Computed values

r²SCAN+rVV10 predicts that AgFeMo$_2$O$_8$ (P2/c) has a density of 5.74 g/cc, a formation energy with respect to competing phases of -15 meV atom⁻¹ and a cohesive energy of 5.39 eV/atom.

r2SCAN predicts that CuAl$_3$P$_2$Se$_2$ (P$\bar{4}$m2) has a density of 3.59 g/cc, a formation energy with respect to competing phases of 6 meV atom⁻¹ and a cohesive energy of 4.06 eV/atom.